Computed values

| Compound | Space group | Theory | Result |
|---|---|---|---|
| F<sub>5</sub>OPRb<sub>2</sub> | I4mm | r2SCAN | nearest-neighbour bond length d(P–O) 1.52 Å; nearest-neighbour bond length d(P–F) 1.68 Å; nearest-neighbour bond length d(Rb–O) 2.95 Å |
| Y2IrCu2 | C2/m | r2SCAN | smallest copper–copper separation d<sub>min</sub> 2.48 Å; nearest-neighbour bond length d(Ir–Cu) 2.53 Å; nearest-neighbour bond length d(Y–Ir) 2.89 Å |
| B<sub>2</sub>FeNb<sub>2</sub>Ru<sub>5</sub> | P4/mbm | r2SCAN | nearest-neighbour bond length d(Ru–B) 2.16 Å; nearest-neighbour bond length d(Fe–Ru) 2.56 Å; nearest-neighbour bond length d(Nb–B) 2.59 Å |
| Al<sub>4</sub>Au<sub>3</sub>Ca<sub>2</sub>Mg | P-4m2 | r2SCAN | nearest-neighbour bond length d(Au–Al) 2.51 Å; nearest-neighbour bond length d(Mg–Al) 2.71 Å; nearest-neighbour bond length d(Ca–Al) 3.26 Å |